Simulation summary

GGA-PBEsol run on Al2Ga3PSb3As (Cm) finished: formation energy from the elements = -0.22 eV atom⁻¹
PBE+D3(BJ) run on γ-indium(II) selenide (R3m), atomically thin sheet, 3 monolayers finished: nearest-neighbor distance averaged over all atoms = 2.660 Å, thickness t measured between outermost atomic centres = 21.98 Å, mean layer spacing = 8.302 Å
rigid-ion Morse (force field) run on BaSr3Zr4O12 (Im-3m) (remark: doubtful: the cell and its end members may not have kept one structure) finished: energy relative to the composition-weighted average of BaZrO3 and SrZrO3 in their Pm-3m forms = 0.015 meV per atom
GGA-PBEsol run on cobalt monoaluminide (CoAl), (110) thin film, around 10 Å in thickness finished: electronic DOS in a window of about ±0.2 eV centered on the Fermi energy = 0.589 states/eV per atom
vdW-DF-cx run on antimonselite (diantimony triselenide), neutral vacant Se site (Va_{Se}) (2-fold site), in the antimony-rich limit, using a cell of 40 atoms (remark: doubtful: it includes the strain energy of another functional's geometry) finished: E_f = 1.24 eV
SevenNet-l3i5 (machine-learned potential) run on InGa3O6 (R3), neutral F interstitial, 40-atom cell, from the pure elements finished: E_f = 1.05 eV
DFT-LDA run on anti-CdI2-type disilver oxide finished: electronic DOS in a window of about ±0.2 eV centered on the Fermi energy = 0.611 states/eV per atom, average Fermi velocity = 3.956 10⁵ m/s
r²SCAN+rVV10 run on Sc2Ge2S5 (P-3m1), atomically thin sheet, 2 monolayers finished: nearest-neighbor distance averaged over all atoms = 2.589 Å, thickness t measured between outermost atomic centres = 27.28 Å, mean layer spacing = 15.18 Å